{"formula": "TiMoReS6", "sg": "P3m1", "case": "at 4 GPa", "xc": "LDA", "magnetization M [μB per atom]": 0.00}